Computed values

With r2SCAN molecular dynamics, we obtain for one impact of a neutral 50 eV Ar atom on clean TiN(100) (perpendicular incidence, impact site 0.1 Å from the centre of the largest hollow among the top atoms, path missing one top N by 1.40 Å and another top N by 1.58 Å, slab temperature 0 K) (remark: not checked against measurements; one trajectory, not a mean) a kinetic energy of the scattered Ar of 8.00 eV, a fraction of incident energy retained by the reflected Ar of 16.0 %, an angle of reflection θr of Ar relative to the normal of 6 deg and an Ar scattering angle on reflection (0 = undeflected) of 174 deg.

With r2SCAN molecular dynamics, we obtain for one impact of a neutral 15 eV Ar atom on Cl-covered GaN(0001), θ = 0.75 per top Ga atom (normal incidence, aim point 0.1 Å from the highest-lying Ga, line–atom distances 1.78 Å (Cl, 1.8 Å above top) and 1.85 Å (Cl, 1.8 Å above top), 0 K slab) (remark: not checked against measurements; one trajectory, not a mean) a kinetic energy of the scattered Ar of 1.42 eV, a fraction of incident energy retained by the reflected Ar of 9.5 %, an angle of reflection θr of Ar relative to the normal of 15 deg and an Ar scattering angle on reflection (0 = undeflected) of 165 deg.